According to LDA+U, orthorhombic vanadium ruthenium iridium oxide (VRuIr2O8) (No. 71) has a calculated energy band gap of 0.00 eV.